First-principles data

compound & space group & case & method & remark & result \\
\hline
GaTi2V2Se8 (gallium titanium vanadium selenide) & Imm2 & (110) facet, 4 Se termination above TiV, from the bulk band edges & HSE06 & - & electron affinity χ 5.1 eV \\
PbTaS2 (lead tantalum sulfide) & P63/mmc & (10-10) facet, half a layer of Pb2S4 termination above Ta & r2SCAN & - & work function Φ 4.5 eV \\
SrSiN2 & P21/c & N monovacancy (V_N), on the 4e position, fractional coordinates 0.29, 0.09, 0.92 & r2SCAN with HSE06 band edges & - & ZPL (h⁺ capture at q = 0) 3.09 eV; relaxation energy for hole capture in charge state 0 1.09 eV; average phonon energy for hole capture in charge state 0 57 meV; Huang–Rhys factor S (lower bound, hole capture, q = 0) 19.2; classical activation energy for non-radiative capture of a hole by the defect with charge 0 0.92 eV; photoluminescence peak energy for radiative recombination of a valence-band hole with the defect in charge state 0 2.00 eV \\
SiO2 & C2221 & Al replacing Si (Al_Si) & r2SCAN with HSE06 band edges & further charges may be stable & N_unpaired (q = 0) 1; N_unpaired (q = -1) 0.00 \\